Calculated properties

Compound & Symmetry & System & Method & Remark & Result \\
\hline
tetragonal (P42/nmc) phase of ZrO$_2$ doped with Gd on 6.25% of cation sites, with 1.56% of the O sites vacant for charge compensation & - & clamped to the polar phase's (111) plane at -2% biaxial strain, in its own lowest orientation, one quasi-random Zr30Gd2O63 cell & r2SCAN+rVV10 & - & mean Bader charge of Gd 2.22 e; mean Bader charge of Zr 2.69 e; mean Bader charge of O -1.35 e \\
third saddle point on the path by which H$_3$PO$_4$ cleaves the Si–N bond of the silicon nitride model compound Si(OH)$_3$-NHSiF$_3$ in water & - & 3 further explicit waters, etchant at 1 mol/L, associative path; at this point: H transfer & B3LYP-D4/C-PCM & - & Si-N distance (bond to the leaving group) 1.912 Å; magnitude of the imaginary frequency 985 cm-1 \\
TiN & No. 225 & S$_{i}$ diffusion, at rest S takes a site of N and pushes that atom out & PBEsol on rescaled r2SCAN geometries & not checked against measurements; the small cell strains the interstitial, raising its energy; the small cell strains the saddle, raising its energy & migration barrier for diffusion in three dimensions (without zero-point energy) 2.76 eV; migration barrier for diffusion in three dimensions (with zero-point energy from r2SCAN) 2.74 eV \\
4H-SiC & - & Cu dopant on a Si site (Cu$_{Si}$), 4H polytype, charge 0, spin 3/2, on the hexagonal site of Si, about C3v symmetry, nucleus: C with 4 Si at 1.88 to 1.89 Å, 4.76 Å from the atom with the most spin, mean of 6 alike & r2SCAN on HSE06 geometries & - & net spin on the atom (in its Voronoi cell) 0.043 electrons \\
the aqueous cleavage of the Si-O bond of Si(OH)2F-OSiH3 (a cluster model of SiO2) by water (helped by H2SO4) & - & 3 further explicit waters, etchant at 1 mol/L, its parts already together, associative path & r2SCAN-D4/SMD//B3LYP-D4 & this method missed its lab check & Gibbs energy of the fourth transition state relative to the separated reactants (Si-O breaks, 25 °C) 62.1 kJ/mol; Gibbs energy of the product complex relative to the separated reactants (25 °C) 25.1 kJ/mol \\
octafluorocyclobutane adsorbed on Si(100)-(2×1), with one OH and one H on each dimer, and every OH on the same side of the row & - & coverage 0.85 per nm², intact & r2SCAN+rVV10 & - & net Bader charge on the adsorbate -0.03 e; vacuum level shift on adsorption 0.02 eV \\
an N dangling bond (backed by two Si) near the interface of nitrided SiO2 on Si0.75Ge0.25(110) strained to Si & - & 0.3 Å into the amorphous SiO2 from interface 2, total charge 0, reaction: N• + H2 → N-H + H & HSE06 & one path at one site in one model; the released atom ends up bonded, not free; not checked against measurements & reverse barrier 1.61 eV \\
MgO & Fm-3m & P on O's site, neutral, 1 unpaired electron & PBEsol & - & distance from P to Mg (the 6 nearest Mg) 2.29 Å \\
WSi2 & I4/mmm & Mg migration by the vacancy mechanism, on Si's site, paired with a vacancy of Si & RPBE on r2SCAN geometries & not checked against measurements; may not be converged with the cell's size & solute-vacancy binding energy (positive if they attract) -0.10 eV \\
gas-phase reaction Al(N(CH3)2)2(CH3O) → AlH(N(CH3)2)(CH3O) + CH3NCH2 & - & - & RPBE//PBE0-D3(BJ) & not checked against measurements & reaction enthalpy at 298 K 115.1 kJ/mol \\
vacant O site in amorphous In$_2$O$_3$ & - & 21 sampled sites that can trap electrons, Fermi level at the conduction band minimum & DD-PBE0 & a learned potential made the glass; not checked against measurements & share of sites whose stable charge is +2 76 %; share of sites whose stable charge is 0 24 % \\
isolated Fe atom on defective free-standing ML 1H-MoTe$_2$ (one V_Te, upper Te sublayer) & - & at the transition state for passing through & r2SCAN+rVV10 & - & height above the sheet's mid-plane -2.34 Å; Bader charge of Fe 0.41 e; Hirshfeld moment of Fe 2.66 μB; net spin moment 2 μB; shortest Fe-Te distance 2.35 Å; shortest Fe-Mo distance 2.96 Å \\
initially bare amorphous InGaZnO$_4$ surface at an adsorbed HF coverage of 7.7 nm⁻² & - & removal of one surface atom as H2O(g), 1.16 nm² cell & RPBE//r2SCAN+rVV10 & not checked against measurements; a rebuilt layer, which a real surface needn't reach; an upper bound; one patch of a glass that a learned potential made & removal energy (at the easiest site found, with any ligands taken from the surface) 0.39 eV \\
SiF* + H* → HF* + Si* on the Si-terminated IrSi(011) surface (b < a < c) & - & - & rev-vdW-DF2 & not checked against measurements & reaction energy (each species adsorbed separately) 1.47 eV \\
HfZrO4 & Pc & Al on Hf's site next to a vacancy of O, polar orthorhombic phase, Hf and Zr in alternate (001) planes, charge -1, on the O site with 2 Hf at 2.13 to 2.25 Å and 2 Zr at 2.13 to 2.26 Å & r²SCAN & the vacancy's electrons may be shared out unevenly & Bader charge of O (mean over 2 atoms 1.7 Å from the defect's centre) -1.44 e; Bader charge of O (one atom 1.9 Å from the defect's centre) -1.44 e; Bader charge of Zr (one atom 2.7 Å from the defect's centre) 2.39 e; Bader charge of Hf (one atom 2.7 Å from the defect's centre) 2.15 e; Bader charge of O (mean over 2 atoms 2.8 Å from the defect's centre) -1.38 e; Bader charge of O (one atom 2.9 Å from the defect's centre) -1.33 e \\
AlMo$_3$ & No. 223 & H$_{i}$ diffusion, at the highest saddle for diffusion in three dimensions, H next to 1 Al and 3 Mo & r²SCAN & - & shortest H-Al distance 1.74 Å; shortest H-Mo distance 1.75 Å; distance of H from the nearest ideal Al site 1.62 Å; length of H's hop 1.22 Å \\
Cu & No. 225 & Al_Cu + O_i defect complex, 108-site supercell & RPBE on rescaled r2SCAN geometries & not checked against measurements; only an order of magnitude, with no vibrational entropy & log10 of the equilibrium pairing constant (the pairs' concentration over the product of the lone atoms', all per host atom, in dilute solution at 100 °C) 10.2; log10 of the equilibrium pairing constant (the pairs' concentration over the product of the lone atoms', all per host atom, in dilute solution at 400 °C) 6.0 \\
HCl on amorphous SiO$_2$ with 2.1 trimethylsiloxy (OSiMe3) and 2.1 OH groups per nm² & - & coverage 0.69 per nm², intact & r2SCAN+rVV10 & one small patch, and a learned potential made the glass; the surface is metastable, as it has a lower form & shortest hydrogen bond (Cl-H···O, from the adsorbate's H to the acceptor) 1.78 Å; largest change in Cl-H bond length on adsorption 0.032 Å \\
MoOBr$_3$(ads) → MoOBr$_2$(ads) + Br(ads) on tetragonal MoSi$_2$(110) (Mo/Si termination) & - & - & harmonic transition-state theory on rev-vdW-DF2 & this method missed its lab check on barriers & log10 of the forward rate constant in s⁻¹ (200 °C) 9.7; log10 of the forward rate constant in s⁻¹ (300 °C) 10.3; log10 of the forward rate constant in s⁻¹ (400 °C) 10.6; log10 of the backward rate constant in s⁻¹ (300 °C, per site at unit coverages) 11.3 \\
(3 NH$_2$ + 1 NH$_3$) per 4 top Al atoms on AlN(0001) & - & reaction N-H* + MoOF4 → N-MoOF3* + HF, 1.00 nm² cell & r2SCAN+rVV10 & not checked against measurements; other bonds change too; the polar slab has an unscreened field & reaction energy (from the separated reactants to the adsorbed products) -1.39 eV; reaction energy (from the separated reactants to the separated products) -0.65 eV; desorption energy of the gaseous product 0.74 eV \\
Al_2/m-HfO$_2$(-111) (clean surface) & - & unreacted with the surface & rev-vdW-DF2 & the same calculation in r2SCAN+rVV10 missed its lab check; the heaped form may be barely stable, or a saddle & energy of the heaped or upright form less the flat-lying form 0.67 eV \\
HCl-mediated Ge–Si bond scission in the SiGe model cluster GeH$_2$(SiH$_3$)-SiH$_3$ in water & - & 3 further explicit waters, etchant at 1 mol/L, its parts already together, direct path with no adduct & r2SCAN-D4/SMD//B3LYP-D4 & this method missed its lab check; ωB97M-V's barriers for Ge and SiGe are far above those from measured etch rates & Gibbs energy barrier at 25 °C (largest rise from the reactants or any minimum reached first) 154.5 kJ/mol; log10 of the Eyring rate per bond in s⁻¹ (25 °C, 1 mol/L of preassociated etchant) -14.3 \\
CHC adsorbed on Ru(0001) precovered with 5.9 I per nm² & - & 1.02 nm² cell & rev-vdW-DF2 & - & shortest bond from adsorbate C to surface Ru 1.98 Å; C-C bond length within the adsorbate 1.39 Å; C-H bond length within the adsorbate 1.09 Å \\
initially bare Al(111), after adsorbing 3.6 Cl per nm² & - & 0.83 nm² cell & RPBE//r2SCAN+rVV10 & a rebuilt layer, which a real surface needn't reach; r2SCAN+rVV10 missed its lab check on level shifts & work function 4.86 eV; change in work function from the unmodified surface 0.84 eV \\
non-crystalline In–Ga–Zn oxide with [In]:[Ga]:[Zn] = 2:1:1 & - & In atom (bonded to 5 O; 2.57 Å from the defect) at an O vacancy holding two H (charge +2; as one H on metal and a hydroxyl; the missing O was bonded to 3 In; nearest metals In at 1.9 Å, In at 2.1 Å, In at 2.3 Å, In at 3.1 Å and Ga at 3.3 Å) & r²SCAN & such values missed their lab check, which had only other elements; a learned potential made the glass & quadrupole coupling C_Q of ¹¹⁵In 213 MHz; field-gradient asymmetry η 0.85 \\
non-crystalline In–Ga–Zn oxide with [In]:[Ga]:[Zn] = 4:1:1 & - & O atom (neighbours In at 2.13 Å (which has 5 O), In at 2.22 Å (5 O), In at 2.29 Å (5 O), In at 2.32 Å (5 O); 2.49 Å from the defect) at an O vacancy (charge +1; the missing O was bonded to 2 In and 1 Ga; nearest metals In at 1.9 Å, In at 2.0 Å, Ga at 2.8 Å, In at 3.2 Å and In at 4.0 Å) & LAK on r2SCAN geometries & a learned potential made the glass; it may ionize in a larger cell; this form is never the stable one in HSE06 & net s spin on the atom (in its PAW sphere) 0.007 electrons; net p spin on the atom (in its PAW sphere) 0.038 electrons \\
dissociative electron capture by gaseous CH$_3$F to give CH$_3$⁻ and atomic fluorine & - & - & r2SCAN-D4//ωB97X-D3(BJ) & not checked against measurements & thermochemical threshold energy at 0 K 4.65 eV \\
reaction TiCp2* → Ti(Cp)* + (Cp)* on Si-terminated C54-TiSi2(111) & - & - & harmonic transition-state theory on rev-vdW-DF2 & this method missed its lab check on barriers; the surface itself rearranges; DFT didn't follow the whole path & log10 of the backward rate constant in s⁻¹ (300 °C, per site at unit coverages) -1.2 \\
Ti at the Σ3 (112)[1-10] coherent twin boundary in bcc Mo & - & substituting for Mo, 2.74 solute atoms per nm² & r2SCAN + Landauer transport & this method missed its lab check on pure metals' clean boundaries; the solute hardly binds there; the solute's site lies off the boundary plane; may not be converged & specific resistance added to the clean boundary's 0.103 fΩ m²; specific resistance 0.764 fΩ m²; mean electron reflection probability 47.8 %; Landauer conductance per area 0.6259 ×10¹⁵ S/m² \\
antipolar orthorhombic Hf$_{0.5}$Zr$_{0.5}$O$_2$ (Pbca) with 12.5% of the cations replaced by La and 6.25% of the anions by F & - & stress-free, one quasi-random Hf14Zr14La4O60F4 cell & PBEsol & not checked against measurements & calculated band gap (counting any defect levels) 3.83 eV \\
SiI$_4$ adsorbed on the (111) facet of NiSi$_2$ with Si as the terminating layer & - & - & detailed balance with unit sticking on r2SCAN+rVV10//rev-vdW-DF2 & the same calculation in rev-vdW-DF2 missed its lab check on binding energies; an adsorbate has partly split & log10 of the desorption rate constant in s⁻¹ (200 °C) 8.8; log10 of the desorption rate constant in s⁻¹ (300 °C) 10.0; log10 of the desorption rate constant in s⁻¹ (400 °C) 10.8 \\
gas-phase insertion reaction of SiH$_2$ with SiF$_4$ giving SiH$_2$FSiF$_3$ & - & - & ωB97X-D3(BJ) & - & reaction entropy at 298 K and 1 bar -127.0 J/(mol K); zero-point contribution to the reaction enthalpy 15.1 kJ/mol \\